First-principles data

With DFT-r2SCAN, we obtain for Cu2HgGeSTe2Se (Cm) (on the lattice of Cu2HgSiSTe2Se) a mean NN distance of 2.414 angstrom and an average Ge-site bond length (4 nearest neighbors) of 2.466 angstrom.
With r2SCAN+rVV10, we obtain for TaHfS3Se (P3m1) (fixed VHfS3Se cell) a mean NN distance of 2.518 angstrom and an average Ta-site bond length (6 nearest neighbors) of 2.542 angstrom.
Calculations on MgYSiGe2 (P3m1) (on the lattice of MgYGaGe2) with DFT-r2SCAN yield a mean NN distance of 2.661 angstrom and an average Si-site bond length (4 nearest neighbors) of 2.602 angstrom.
Calculations on In4BP5 (I-4m2) (on the lattice of Ga4BP5) with DFT-r2SCAN yield a mean NN distance of 2.260 angstrom and an average In-site bond length (4 nearest neighbors) of 2.361 angstrom.